First-principles data

formula; symmetry; case; method; result
dicopper tin trisulfide (Cu2SnS3); Imm2; (010)-oriented surface, 5.7 Å slab; DFT (r2SCAN); CBM depth below vacuum 4.6 eV
Re₂Mo₃S₇Te₃; Cm; neutral S antisite on the Re site (site 1 of 2), calculated in a cell of 30 atoms; r2SCAN+rVV10; "mean outward NN displacement Δr around the defect 0.137 Å; greatest distance moved by any host atom 0.319 Å"